{"compound": "BaAl2ZrO6", "space_group": "R32", "method": "DFT-PBEsol", "E_form [eV/atom]": -2.98}
{"compound": "CaLa2HfO6", "space_group": "#187", "method": "DFT-r2SCAN", "V/N [A^3/atom]": 16.1}
{"compound": "AlAg", "space_group": "#51", "method": "rSCAN", "calculated Eg [eV]": 0.00}
{"compound": "CsNa2TaSe3O", "space_group": "#8", "system": "pressurized to 1 GPa", "method": "DFT-HSE06", "V/N [A^3/atom]": 28.1}
{"compound": "SrAuZn2Ga", "space_group": "#107", "method": "rev-vdW-DF2", "remark": "doubtful: it includes the strain energy of another functional's geometry", "E_form [eV/atom]": -0.46}
{"compound": "Pd8Ni3Pt", "space_group": "#1", "system": "under uniaxial strain of +1.6% in the [100] direction", "method": "DFT-r2SCAN", "density of electronic states g(E) within roughly 0.4 eV on either side of the Fermi level [states/eV per atom]": 0.951, "spin polarization P close to the Fermi level [%]": -43.33, "maximum site-projected spin moment [μB]": 1.209, "energy difference ΔE with respect to the unstrained lattice [meV per atom]": 1.441, "axial stress under uniaxial loading (tensile positive) [GPa]": 1.947}
{"compound": "Mn6NiAs2", "space_group": "#189", "method": "vdW-DF2", "remark": "doubtful", "density of electronic states g(E) within roughly 0.2 eV on either side of the Fermi level [states/eV per atom]": 0.945, "spin polarization P close to the Fermi level [%]": -30.94, "maximum site-projected spin moment [μB]": 2.829}
{"compound": "Zr4VMo5Ir2", "space_group": "#38", "system": "shear strain of +2.4% between the [100] and [001] directions", "method": "MACE-MPA-0 (machine-learned potential)", "energy difference ΔE with respect to the unstrained lattice [meV per atom]": 1.828, "σ_shear [GPa]": 1.380}